| compound | case | method | remark | result |
|---|---|---|---|---|
| amorphous In-Ga-Zn oxide (In:Ga:Zn = 2:1:1) | O atom (bonded to 2 In and 1 Ga; 2.64 Å from the defect) at interstitial H (charge -1; as a hydroxyl; nearest metals Zn at 2.6 Å, In at 2.7 Å, In at 3.0 Å, In at 3.1 Å and In at 3.1 Å) | DFT (r2SCAN) | such values missed their lab check; a learned potential made the glass; metals trap two of the electrons, and in HSE06 such forms are almost never as stable as charge +1; includes a lasting rearrangement of the glass | ¹⁷O C_Q 3.80 MHz; EFG tensor asymmetry 0.37 |
| amorphous In-Ga mixed oxide with a molar In-to-Ga ratio of 1:2 | O atom (bonded to 2 In and 1 Ga; 2.33 Å from the defect) at an O vacancy (charge +2; the missing O was bonded to 2 In and 1 Ga; nearest metals Ga at 2.1 Å, In at 2.2 Å, In at 2.4 Å, Ga at 2.9 Å and Ga at 3.4 Å) | LAK on r²SCAN geometries | such values missed their lab check; a learned potential made the glass | ¹⁷O C_Q 6.26 MHz |
| amorphous In-Ga-Zn oxide (In:Ga:Zn = 2:1:3) | O atom (neighbours Zn at 2.04 Å (which has 4 O), In at 2.19 Å (5 O), In at 2.22 Å (5 O), Zn at 2.27 Å (4 O); 3.88 Å from the defect) at interstitial H (charge -1; as H on metal; nearest metals In at 1.9 Å, In at 2.0 Å, In at 3.0 Å, Zn at 3.5 Å and Zn at 3.6 Å) | LAK on r²SCAN geometries | such values missed their lab check; a learned potential made the glass; usually not the lowest form at this charge; includes a lasting rearrangement of the glass | ¹⁷O C_Q 2.80 MHz; EFG tensor asymmetry 0.75 |
| amorphous In-Ga mixed oxide with a molar In-to-Ga ratio of 3:1 | O atom (bonded to 2 In and 2 Ga at 1.88 to 2.38 Å), no defects, quench #7 | LAK on r²SCAN geometries | such values missed their lab check; a learned potential made the glass | ¹⁷O C_Q 1.64 MHz |
| amorphous Ga-Zn oxide (Ga:Zn = 5:1) | O atom (bonded to 3 Ga; 3.91 Å from the defect) at interstitial H (charge +1; as a hydroxyl; nearest metals Ga at 2.4 Å, Ga at 2.5 Å, Ga at 2.5 Å, Zn at 3.0 Å and Ga at 3.1 Å) | LAK on r²SCAN geometries | such values missed their lab check; a learned potential made the glass | ¹⁷O C_Q 4.14 MHz |
| amorphous In-Zn mixed oxide with a molar In-to-Zn ratio of 2:1 | O atom (bonded to 4 Zn at 1.91 to 1.99 Å), no defects, quench #4 | r²SCAN with semicore states | such values missed their lab check; a learned potential made the glass | ¹⁷O C_Q -1.09 MHz |
| amorphous In-Ga-Zn oxide (In:Ga:Zn = 1:4:1) | O atom (bonded to 1 In and 2 Ga; 3.49 Å from the defect) at an O vacancy holding one H (charge +1; as H on metal; the missing O was bonded to 1 In and 2 Ga; nearest metals Ga at 1.8 Å, Ga at 1.9 Å, In at 2.4 Å, Ga at 3.2 Å and Ga at 3.5 Å) | LAK on r²SCAN geometries | such values missed their lab check; a learned potential made the glass; the sign means little, as η is near 1 | ¹⁷O C_Q -3.96 MHz |
| amorphous Ga-Zn mixed oxide with a molar Ga-to-Zn ratio of 1:1 | O atom (bonded to 2 Ga and 2 Zn at 1.91 to 2.25 Å), no defects, quench #8 | LAK on r²SCAN geometries | such values missed their lab check; a learned potential made the glass | ¹⁷O C_Q 3.50 MHz |
| amorphous 4:1:1 indium-gallium-zinc oxide | O atom (bonded to 3 In; 3.98 Å from the defect) at interstitial H (charge -1; as H on metal; nearest metals In at 1.8 Å, In at 3.1 Å, In at 3.4 Å, In at 3.5 Å and In at 3.5 Å) | DFT (r2SCAN) | such values missed their lab check; a learned potential made the glass; usually not the lowest form at this charge | ¹⁷O C_Q 5.11 MHz; EFG tensor asymmetry 0.29 |
| amorphous 1:1:4 indium-gallium-zinc oxide | O atom (bonded to 1 Ga and 3 Zn; 3.67 Å from the defect) at interstitial H (charge -1; as a hydroxyl; nearest metals Zn at 2.3 Å, Zn at 2.5 Å, Zn at 2.5 Å, Zn at 2.6 Å and Zn at 2.9 Å) | HSE06 on r²SCAN geometries | such values missed their lab check; a learned potential made the glass; metals trap two of the electrons, and in HSE06 such forms are almost never as stable as charge +1; includes a lasting rearrangement of the glass | ¹⁷O C_Q -2.02 MHz |
| amorphous 1:3:6 indium-gallium-zinc oxide | O atom (bonded to 4 Zn; 3.11 Å from the defect) at an O vacancy holding one H (charge -1; as H on metal; the missing O was bonded to 1 Ga and 2 Zn; nearest metals Ga at 1.8 Å, Zn at 1.9 Å, Zn at 2.5 Å, Ga at 2.9 Å and Zn at 3.4 Å) | DFT (r2SCAN) | such values missed their lab check; a learned potential made the glass; it may ionize in a larger cell; metals trap two of the electrons, and in HSE06 such forms are almost never as stable as charge +1 | ¹⁷O C_Q -2.36 MHz; EFG tensor asymmetry 0.13 |
| amorphous In-Ga oxide (In:Ga = 2:1) | O atom (bonded to 3 In and 1 Ga; 2.92 Å from the defect) at interstitial H (charge -1; as H on metal; nearest metals In at 1.8 Å, Ga at 2.5 Å, Ga at 2.8 Å, Ga at 2.9 Å and Ga at 3.0 Å) | LAK on r²SCAN geometries | such values missed their lab check; a learned potential made the glass; usually not the lowest form at this charge; includes a lasting rearrangement of the glass | ¹⁷O C_Q -2.13 MHz |